With r²SCAN with independent particles and HSE06's gap, at 1064 nm, we obtain for ordered Mg$_{0.5}$Hg$_{0.5}$Te$_{0.25}$Se$_{0.75}$ in C2 (gap: HSE06, wavelength: 1064, thickness: 500) a real part of the refractive index at 1064 nm (provided the direct gap exceeds the photon energy) of 2.661 and a birefringence Δn at 1064 nm for a photon energy below the direct gap of 0.011.